Ba6ZrS8 [Fm-3m] was studied in r²SCAN+rVV10, where its shear modulus equals 26 GPa and its Young's modulus E equals 65 GPa.
Er2FeCo2 [Immm] was studied in r2SCAN (remark: 4f moments left out), where its total magnetic moment per atom equals 0.00 μ_B/atom.
YAlO3 [Pnma] was studied in G0W0 with the Bethe-Salpeter equation (from r²SCAN), where its computed E_g^opt (G0W0+BSE) equals 7.71 eV, its energy of the lowest-lying direct excitonic state at the G₀W₀+BSE level equals 7.71 eV and its computed excitonic binding energy entering the optical bandgap equals 0.66 eV.
Li2Ca2P6O18·8H2O [P-1] was studied in r²SCAN+rVV10, where its theoretical density equals 2.30 g/cm³, its formation energy with respect to competing phases equals 27 meV/atom and its cohesion energy equals 4.63 eV atom⁻¹.
Within r2SCAN, a quadruple perovskite CaMn3V4O12(3 2 1) slab (remark: perhaps lowered by a distortion) is found to have a surface energy per unit area of 1.36 J/m^2.
Na2Pb3S4 [C2/c] was studied in r²SCANh, where its computed min. direct gap equals 2.34 eV, its computed energy gap including spin-orbit interaction equals 1.90 eV, its theoretical density equals 4.43 g/cm³ and its formation energy with respect to competing phases equals 63 meV/atom.
Within r2SCAN, LiYRuH6 [F-43m] is found to have a compression modulus of 74 GPa.
CaAl2Sb2O7 [R32] was studied in r2SCAN, where its total magnetic moment per atom equals 0.00 μ_B/atom.
Heusler Cu2MnSn was studied in r²SCAN+DMFT at 600 K with a fixed double counting, where its spectral weight on magnetic ions normalised to the total at the poorer edge of the DMFT energy gap, assigned 0 if there is no gap or a broad band sets it equals 0.00 % and its average long-lived magnetic moment of the Mn atoms from DMFT equals 3.53 μ_B.
orthorhombic GdScO3 was studied in r2SCAN, where its shear modulus equals 89 GPa and its Young's modulus E equals 228 GPa.
a Sr3Bi2O6(1 1 0) slab [I4/mmm] was studied in r2SCAN, where its VBM depth below vacuum equals 3.84 eV.
Na2Pb2Ge2O7 [P-3] was studied in r2SCAN, where its compression modulus equals 49 GPa.
PdPt3 [I4/mmm] was studied in r2SCAN, where its total magnetic moment per atom equals 0.36 μ_B/atom.
KScSiO4 [P31c] was studied in a fit to the RPA's screening (on r²SCAN's bands), where its reciprocal screening length equals 1.32 Å⁻¹.
Within r2SCAN, a Hf2Ni(3 3 2) slab [I4/mcm] (spin-restricted) is found to have a surface energy per unit area of 2.10 J/m^2.
Within HSE06, BiAlS2 [P21] (remark: without spin-orbit coupling) is found to have a computed bandgap energy of 0.91 eV.
Within G0W0@r²SCAN, ZnMoO4 [P2/c] is found to have a computed difference between the direct and fundamental G0W0 band gaps without excitonic effects of 0.00 eV.
Within r²SCAN+DMFT at 600 K, paramagnetic, NiFeS4 [P21/c] (double counting: following, bands: r2scan, kelvin: 600) is found to have a DMFT gap in the paramagnetic phase of 0.0 eV, a largest dynamically screened local magnetic moment along a single axis in the paramagnetic phase (DMFT) of 0.74 μ_B and a largest equal-time local moment ⟨m_z²⟩^(1/2) from dynamical mean-field theory (DMFT) of 1.32 μ_B.
Within r2SCAN, the (010) surface of MnGa6 [P21/m] (remark: perhaps lowered by a distortion) is found to have a surface energy per unit area of 0.78 J/m^2.
LiZnPS4 [I-4] was studied in AFQMC on cohesion (with the RPA's size correction), where its AFQMC cohesive energy equals 3.46 eV atom⁻¹ and its correlation fraction of the cohesive energy (E_coh^corr/E_coh) equals 43 %.
Within r2SCAN, Rb2Mg3H8 [C2/m] is found to have a volume per atom of 15.5 Å³ per atom.
Within r2SCAN, YO [R-3m] is found to have a theoretical density of 4.82 g/cm³, a formation energy with respect to competing phases of 88 meV/atom, a cohesion energy of 6.62 eV atom⁻¹ and a density of states at the Fermi level of 0.18 per eV per atom.
Within PBEsol, YRhGa [Pnma] is found to have a shear modulus of 32 GPa and a Young's modulus E of 89 GPa.
a Pt3In4(0001) slab [R-3m] was studied in r2SCAN, where its WF equals 3.90 eV.